Calculated properties

Compound & Space group & Theory & Bulk modulus [GPa] \\
\hline
Ag4TiTe4 & I-42m & PET-OMat-S (machine-learned potential) & 34 \\